DFT results

a Bi1 Co1 Cu1 Sn1(11-20) slab [P3m1, no. 156] (6.1 Å slab) was studied in r2SCAN+rVV10, where its surface energy equals 1.27 J/m2.

Within HSE06, the (110) surface of Ru4FeGa5 [P4/mmm] (4.2 Å film) (remark: doubtful: it includes the strain energy of another functional's geometry) is found to have a surface energy of 1.69 J/m2.

Within HSE03, an Au6 Bi2 Ge1(0001) slab [P-3m1, no. 164] (17.4 Å slab) (remark: doubtful: it includes the strain energy of another functional's geometry) is found to have a surface energy of 0.59 J/m2.

Within SOGGA, a Co2 Fe1(001) slab [C2/m, no. 12] (7.9 Å slab) (remark: doubtful: it includes the strain energy of another functional's geometry) is found to have a surface energy of 3.18 J/m2.